First-principles data

Crystal  Space group  Theory  Remark  Formation energy per atom [eV per atom]
PdRh5Y6  Cmmm  HSE06  doubtful: it includes the strain energy of another functional's geometry  -1.03
Pd3Au5  Cmmm  rSCAN  doubtful: it includes the strain energy of another functional's geometry  -0.09
Janus SnSSe  P3m1  rev-vdW-DF2  -  -0.41
ClF2GeRb  P2_1/m  PET-MAD-S 1.6 (machine-learned potential)  -  -2.27
ordered IrSbSe0.5S0.5  P2_1  revTPSS  doubtful: it includes the strain energy of another functional's geometry  -0.44
ordered In0.4Al0.6P0.6Sb0.4  R3m  r2SCAN+D4  doubtful: it includes the strain energy of another functional's geometry  -0.33
Cr2N4NbW4Zr  I4mm  PBEsol  -  -0.65
ordered Mg3PdAl0.5Ga0.5  Pmm2  PET-MAD-S 1.6 (machine-learned potential)  -  -0.37
MnNiRh4Se12  P-1  PBEsol  -  -0.44
CoCu3Ni3  Imm2  r²SCAN  -  0.07
Hf3TiS2Se6  C2/m  r²SCAN  doubtful: it includes the strain energy of another functional's geometry  -1.55
strontium stannate  Imma  r²SCAN  -  -2.51
B4Zr3  Immm  SOGGA  doubtful: it includes the strain energy of another functional's geometry  -0.91
InPS3Se  P1  WC  doubtful: it includes the strain energy of another functional's geometry  -0.34
GaNi2Sc3  P4/mmm  LDA  doubtful: it includes the strain energy of another functional's geometry  -0.55
HgZn4Se2S2Te  Pm  LDA  doubtful: it includes the strain energy of another functional's geometry  -0.56